Simulation summary

Compound & Case & Theory & Remark & Result \\
\hline
tungsten (110) (clean starting surface, added hydrogen coverage 21.2 nm⁻²) & recoil ejection of H from the surface, kick along the outward normal to the H atom, which has 2 H-W bonds to the surface and is outermost, 0.85 nm² cell at 0 K, one trajectory after a recoil of 2.985 eV & r2SCAN molecular dynamics & - & potential energy change at 2.34 fs 0.69 eV; potential energy change at 5.26 fs 1.79 eV; potential energy change at 9.69 fs 2.52 eV; potential energy change at 16.59 fs 2.71 eV; potential energy change at 24.11 fs 2.74 eV \\
initially bare Si(100), with buckled dimers (p(2×2)), after adding 13.5 F per nm² & one impact of a neutral 25 eV Kr atom, incident along the normal, on a line that passes 0.72 Å from F 1.0 Å above the top and 1.81 Å from Si 0.2 Å below the top, slab at 0 K, depths below the host's highest atom, negative above it & r2SCAN molecular dynamics & the total energy wasn't well conserved; one trajectory, not a mean & potential energy change at 55.9 fs 7.82 eV; potential energy change at 76.8 fs 10.51 eV; potential energy change at 235.9 fs 14.39 eV; potential energy change at 337 fs 10.88 eV; potential energy change at 421 fs 9.69 eV; potential energy change at 541 fs 9.33 eV \\
rearranged form of fluorinated monoclinic HfO2(-111), with F, then modified (O replaced by 2 F: 1.5 per nm²) & recoil ejection of HfF5 from the surface, kick along the outward normal to the group HfF5 as a whole with ligands that it shared with its neighbours, which has 2 Hf-O, 1 Hf-F and 5 F-Hf bonds to the surface and whose Hf lies 3.77 Å below the highest atom, 1.31 nm² cell at 0 K, one trajectory after a recoil of 13.84 eV & r2SCAN molecular dynamics & may be off, as the trajectory didn't conserve energy well & potential energy change at 166.11 fs 7.80 eV; potential energy change at 195.79 fs 8.98 eV; potential energy change at 231.21 fs 7.71 eV; potential energy change at 278.42 fs 8.42 eV; potential energy change at 327.51 fs 8.66 eV \\
fluorinated α-Al₂O₃(11̄02) with 8.2 singly coordinated and 8.2 bridging F per nm² & recoil ejection of AlF3 from the surface, kick along the outward normal to the group AlF3 as a whole with ligands that it shared with its neighbours, which has 3 Al-O and 4 F-Al bonds to the surface and whose Al lies 1.57 Å below the highest atom, 1.22 nm² cell at 0 K, one trajectory after a recoil of 9.952 eV & r2SCAN molecular dynamics & may be off, as the trajectory didn't conserve energy well & potential energy change at 12.6 fs 2.12 eV; potential energy change at 24.73 fs 3.81 eV; potential energy change at 42.53 fs 4.43 eV; potential energy change at 62.77 fs 6.01 eV; potential energy change at 89.35 fs 6.11 eV; potential energy change at 121.43 fs 7.03 eV \\